{"compound": "InAl3P3As", "space_group": "C2", "system": "neutral Al vacancy (next to 1 As and 3 P), 48-atom cell, from the pure elements", "method": "HSE06", "remark": "doubtful: it includes the strain energy of another functional's geometry", "E_form [eV]": 3.97}